| compound | symmetry | case | method | remark | result |
|---|---|---|---|---|---|
| Mg2SSe | Fmmm | - | PET-MAD-S 1.6 (machine-learned potential) | - | relative energy vs. Pmmn ordering 0.089 meV per atom |
| mercuric tungstate (HgWO₄) | #88 | - | PBEsol | - | effective mass of electrons 0.52 m_0 |
| SnReS2Se2 | Pm | at 4 GPa | LDA | - | near-Fermi-level density of states (DOS, window half-width ≈ 0.2 eV) 0.600 states/eV per atom |
| W2MoNi | Fm-3m | - | PBEsol | - | enthalpy of formation 0.25 eV/atom |
| stillwellite-type lead borophosphate | - | - | mBEEF | - | effective mass of electrons 0.87 m_0 |
| Sb4S3 | R-3m | -0.5% biaxial strain in the (0001) plane | r²SCAN+D3(BJ) | - | near-Fermi-level density of states (DOS, window half-width ≈ 0.4 eV) 0.095 states/eV per atom; strain energy 0.349 meV per atom; average in-plane stress (tensile positive) -0.465 GPa |
| AlAsIn₂Sb₂ | #156 | - | r²SCAN | - | R at 589 nm 40.46 %; n at 589 nm 4.185; optical constant k at λ = 589 nm 1.110; n at 193 nm 0.902; optical constant k at λ = 193 nm 2.256 |
| AlIn₃N₃Sb | #6 | - | optPBE-vdW | - | theoretical band-gap energy 0.00 eV |
| GeMg₆O₈ | #225 | +1.6% biaxial strain in the (001) plane | HSE06 | doubtful | orientationally averaged effective hole mass (harmonic average) 1.262 m_0 |
| Sc2CuAl3 | P3m1 | - | r²SCAN+D3(BJ)-ATM | - | V/N 17.4 Å³/atom |
| H₈N₂S₂Si₄ | #15 | - | GLLB-SC | - | theoretical lowest direct bandgap 6.025 eV |
| Ge₄Pb₅Sn | #44 | - | r²SCAN | - | near-Fermi-level density of states (DOS, window half-width ≈ 0.2 eV) 0.183 states/eV per atom |